Simulation summary

CGePb$_2$(11$\bar{2}$0) surface (space group R3m, no. 160), slab thickness = 8.1 Å / PBEsol (remark: doubtful: the cells may differ in a second way, such as a distortion that only some of them made, so their differences needn't come from the stated change) / E$_{vac}$ − E$_{VBM}$: 3.87 eV
Hf4TiC2N3 (space group Immm), S substituting for C, 1 in 6 / HSE06 (remark: doubtful: it includes the strain energy of another functional's geometry) / substitutional energy: 1.05 eV
ordered Li$_2$MgSi$_{0.5}$Ge$_{0.5}$ (space group Cmm2, no. 35), neutral missing magnesium atom (site 3 of 3), 32-atom supercell, elemental reference states / PBEsol+D3 (remark: doubtful: it includes the strain energy of another functional's geometry) / E$_{form}$: 0.64 eV
MnNa$_2$Se$_4$Zr (space group P2/m, no. 10), neutral zirconium antisite on the manganese site, 32-atom supercell, elemental reference states / PET-OMat-S (machine-learned potential) (remark: not the ground state) / E$_{form}$: -2.10 eV